Simulation summary

r²SCAN+rVV10, against HSE06's band edges run on RbGaS2 (No. 15), Zn_Ga finished: defect's deepest level, from the nearer band edge = 1.28 eV, defect's acceptor level, above the valence-band top = 1.28 eV, defect's classical barrier to capture = 0.83 eV